When trigonal CoAgSn2 intermetallic (No. 164) is calculated with MACE-MPA-0 (machine-learned potential), the formation energy per atom is 0.01 eV/atom. When monoclinic CdGe2SiS5 (No. 8) is calculated with MACE-MPA-0 (machine-learned potential), the volume is 21.9 Å3/atom. When tetragonal Al2AsSb (No. 115) (cell parameters taken from Ga2AsSb) is calculated with HSE06, the computed minimum direct energy gap is 1.310 eV. When trigonal Ge2SiC (No. 156) (biaxially strained by +3% in the (0001) plane) is calculated with PBE, the volume is 17.8 Å3/atom. When TaVP2 (C2) (+1% biaxial strain in the (001) plane) is calculated with r2SCAN, the E_strain is 3.807 meV atom⁻¹ and the average in-plane stress (σxx + σyy)/2 (tensile > 0) is 4.208 GPa. We ran PBE+D3 on MgCd3Se2Te2 (P3m1) (remark: doubtful: it includes the strain energy of another functional's geometry) and found that its formation energy per atom is -0.66 eV/atom. When SiGe (P3m1) is calculated with PBEsol, the volume is 21.4 Å3/atom. We ran LDA on rhombohedral Sn5Se2Te3 (No. 166) and found that its formation energy per atom is -0.34 eV/atom.